We ran r2SCAN on r2SCAN+rVV10 geometries on a free-standing (111) slab of cubic (Fm-3m) HfO₂ with 4 cation layers (bare, held to its symmetry) (remark: not checked against measurements; keeps its phase only while its symmetry is held) and found that its surface energy (mean of both faces) is 1.09 J/m2, its energy relative to the bulk monoclinic (P21/c) phase is 606.1 meV per cation and its magnitude of the difference between its faces' vacuum levels is 0.00 eV.